First-principles data

| formula | space group | theory | remark | enthalpy of formation [eV per atom] |
|---|---|---|---|---|
| monoclinic Ge2HfSSe5 | Cm, no. 8 | DFT-LDA | doubtful: it includes the strain energy of another functional's geometry | -0.5 |
| tetragonal BiLuO4 | I41/amd, no. 141 | DFT (PBEsol) | - | -1.9 |
| monoclinic C5FeO5 | C2/c, no. 15 | hybrid DFT (HSE06) | doubtful: it includes the strain energy of another functional's geometry | -0.6 |
| orthorhombic B4Ni7Pt | Cmm2, no. 35 | hybrid DFT (HSE06) | - | -0.2 |